SbBTe (#166)
functional: r²SCAN+rVV10
electronic DOS in a window of about ±0.2 eV centered on the Fermi energy: 0.390 states/eV per atom

Mo2CrSi2C5 (#156)
functional: r2SCAN meta-GGA
electronic DOS in a window of about ±0.2 eV centered on the Fermi energy: 0.320 states/eV per atom